According to r2SCAN shifted to the HSE06 gap, Li₂CaHfSe₄ (No. 10) has a refractive index at 589 nm for light polarized at 47° to a of 2.65, a refractive index along the b axis at 589 nm of 2.87 and a refractive index at 589 nm at 28° to the c axis of 2.92. At the r2SCAN+rVV10 level, KNaTeBr₆ (No. 149) shows a mean Bader basin volume V_Bader of K of 22.3 Å³, a mean Bader basin volume V_Bader of Na of 9.3 Å³, a mean Bader basin volume V_Bader of Te of 19.7 Å³ and a mean Bader basin volume V_Bader of Br of 42.5 Å³. According to DFT-r2SCAN, MoNi₁₂Sn₃ (No. 123) has a single-crystal elastic constant C11 of 289 GPa, a single-crystal elastic constant C12 of 152 GPa, a single-crystal elastic constant C13 of 156 GPa, a single-crystal elastic constant C33 of 281 GPa, a single-crystal elastic constant C44 of 106 GPa and a single-crystal elastic constant C66 of 107 GPa. At the DFT-HSE06 level, NaNpGeO₅ (No. 15) shows a calculated electronic band gap of 3.33 eV. According to DFT-r2SCAN, Mg₃AgZn (No. 59) has a 400–700 nm absorption cross section per volume of a sphere in water in the small-particle limit of 9.4 μm²/μm³ and a 700–1350 nm absorption cross section per volume of a sphere in water in the small-particle limit of 2.7 μm²/μm³. At the DFT-r2SCAN level, Ta₂VSn (No. 40) shows a magnetization M of 0.00 μ_B/atom. According to r2SCAN+rVV10, In₄GaBi₂ (No. 65) has an average volume per atom of 27.6 Å^3/atom. At the DFT-r2SCAN level, HfGe (No. 225) shows a mean Bader basin volume V_Bader of Hf of 14.7 Å³ and a mean Bader basin volume V_Bader of Ge of 25.1 Å³.